Computed values

zinc-blende InP, substitutional palladium on the indium site (PdIn), net spin 2 μB at charge +1 and 3 μB at charge 0 by r²SCAN (remark: the same atoms are lower as another defect; the spin is unsure; from an extrapolated curve; such barriers missed their lab check, and real ones can be far lower) → classical capture barrier from the configuration-coordinate curves (hole capture at charge 0) 0.00 eV
beta-Ga2O3 in C2/m, Ti on Ga's site next to Zn on Ga's site, charge 0, on the Ga site with 6 O at 1.94 to 2.07 Å by r²SCAN (remark: such values missed their lab check) → initial-state O 1s binding-energy shift from the perfect crystal (one atom 3.3 Å from the defect's centre, the lower in value of 2 sorts there) -0.48 eV, initial-state O 1s binding-energy shift from the perfect crystal (one atom 3.3 Å from the defect's centre, the higher in value of 2 sorts there) 0.44 eV, initial-state O 1s binding-energy shift from the perfect crystal (one atom 3.4 Å from the defect's centre, the lower in value of 2 sorts there) -0.37 eV, initial-state O 1s binding-energy shift from the perfect crystal (one atom 3.4 Å from the defect's centre, the higher in value of 2 sorts there) 0.01 eV